Calculated properties

At the DFT (r2SCAN) level, chalcopyrite-type BeSiP2 shows a crystal density of 2.46 g/cm^3, an E_hull (compound itself excluded from the hull) of -153 meV atom⁻¹ and a cohesive energy of 4.26 eV/atom.

According to r2SCAN+rVV10, Bi2GeTeSe3 (space group R3m) has a crystal density of 7.16 g/cm^3, an E_hull (compound itself excluded from the hull) of 34 meV atom⁻¹ and a cohesive energy of 3.14 eV/atom.

At the DFT (r2SCAN) level, tetragonal Mg5Ga2Pb (space group I4/mcm) shows a crystal density of 4.41 g/cm^3, an E_hull (compound itself excluded from the hull) of 44 meV atom⁻¹, a cohesive energy of 2.25 eV/atom and an electronic DOS g(EF) of 0.28 per eV per atom.

According to DFT (r2SCAN), trigonal KSr2Rh (space group P-3m1) has a crystal density of 2.88 g/cm^3, an E_hull (compound itself excluded from the hull) of 98 meV atom⁻¹, a cohesive energy of 2.53 eV/atom and an electronic DOS g(EF) of 0.52 per eV per atom.

According to DFT-PBE, cubic WCrMnAl (space group F-43m) has a crystal density of 9.96 g/cm^3, an E_hull (compound itself excluded from the hull) of 50 meV atom⁻¹, a cohesive energy of 5.06 eV/atom and an electronic DOS g(EF) of 0.83 per eV per atom.

At the DFT (r2SCAN) level, Nb2Sn (space group I4/mmm) shows a crystal density of 8.80 g/cm^3, a cohesive energy of 5.53 eV/atom and an electronic DOS g(EF) of 0.418 per eV per atom.

According to r2SCAN+rVV10, monoclinic Sb2SiS4F4 (space group C2) has a crystal density of 3.00 g/cm^3, an E_hull (compound itself excluded from the hull) of 55 meV atom⁻¹ and a cohesive energy of 4.02 eV/atom.

At the r2SCAN+rVV10 level, orthorhombic Pb4O3I2 (space group C222) shows a crystal density of 8.25 g/cm^3, an E_hull (compound itself excluded from the hull) of 54 meV atom⁻¹ and a cohesive energy of 3.74 eV/atom.

According to r2SCAN+rVV10, rhombohedral NaLiTeO3 (space group R3) has a crystal density of 3.14 g/cm^3 and a cohesive energy of 3.89 eV/atom.

At the DFT (r2SCAN) level, tetragonal Ba2CuWO6 (space group I4/mmm) shows a crystal density of 7.61 g/cm^3, an E_hull (compound itself excluded from the hull) of 10 meV atom⁻¹ and a cohesive energy of 5.80 eV/atom.

At the r2SCAN+rVV10 level, monoclinic Pb2ZnI6 (space group Pm) shows a crystal density of 5.58 g/cm^3, an E_hull (compound itself excluded from the hull) of 34 meV atom⁻¹ and a cohesive energy of 2.52 eV/atom.

According to DFT (r2SCAN), tetragonal SrLu2Pd3 (space group P4/mmm) has a crystal density of 9.62 g/cm^3, an E_hull (compound itself excluded from the hull) of 13 meV atom⁻¹, a cohesive energy of 4.62 eV/atom and an electronic DOS g(EF) of 0.54 per eV per atom.

According to DFT (r2SCAN), cubic Li2LaSb (space group Fm-3m) has a crystal density of 5.41 g/cm^3, an E_hull (compound itself excluded from the hull) of 216 meV atom⁻¹, a cohesive energy of 3.01 eV/atom and an electronic DOS g(EF) of 0.47 per eV per atom.

At the DFT-PBEsol level, orthorhombic Pb2YOF5 (space group Imm2) shows a crystal density of 7.02 g/cm^3.

At the optB86b-vdW level, WI2F6 (space group Fmmm) shows a crystal density of 4.81 g/cm^3, an E_hull (compound itself excluded from the hull) of 36 meV atom⁻¹ and an electronic DOS g(EF) of 0.19 per eV per atom.

At the r2SCAN+rVV10 level, orthorhombic Na2HgPb (space group Cmcm) shows a crystal density of 6.75 g/cm^3, an E_hull (compound itself excluded from the hull) of 27 meV atom⁻¹, a cohesive energy of 1.75 eV/atom and an electronic DOS g(EF) of 0.25 per eV per atom.